First-principles data

When NbB2 (P6/mmm) is measured, the formation enthalpy is -251.2 kJ/mol, or -0.8678 eV/atom (298 K). r2SCAN predicts that AlB2-type NbB2 has an energy of formation of -0.8 eV per atom.
r2SCAN predicts that CrSc2Ge2 (No. 127) (non-spin-polarized) has an energy of formation of -0.5 eV per atom.